DFT results

crystal; space group; case; functional; remark; effective mass of electrons [m0]
silver sodium indium bromide (Ag2NaInBr4); P2/m; -; DFT-PBEsol; -; 0.46
InScSb2S6; R3m; -; optB88-vdW; -; 0.67
YScInN3; P2/m; -; DFT-PBEsol; doubtful; 0.46
Pb3GeSn2S2Se4; Amm2; -; DFT-r2SCAN; doubtful: the gap is so narrow that the bands may be inverted; 0.68
B5N4As; I-4; -; GFN1-xTB (tight binding); -; 0.69
TiHfS3Se; P3m1; -; r²SCAN+rVV10; doubtful: the gap is so narrow that the bands may be inverted; 0.74
Ga3B2P5; Imm2; -; HISS; -; 0.31
calcium bismuth bromide (Ca2BiBr); R-3m; -; DFT-r2SCAN; -; 0.24
tin platinum sulfide (SnPtS4); P3m1; periodic 1/1 multilayer; rev-vdW-DF2; -; 0.54
InSbSTe2; C2/m; -; HSE06+D3(BJ); -; 0.26
CsPbSe3; P-1; -; TASK; -; 0.49
Mg2CdSeTe2; I-4m2; -; LAK; -; 0.18
ordered K1.5Na0.5Te; P-4m2; -; MGGAC; -; 0.34
lithium scandium yttrium selenide (Li2ScYSe4); P2/m; -; DFT-r2SCAN; doubtful; 0.56
Tl2AsF5; I4mm; -; SCAN+rVV10; -; 0.61
AuSbO4; I-4; -; optB88-vdW; -; 0.52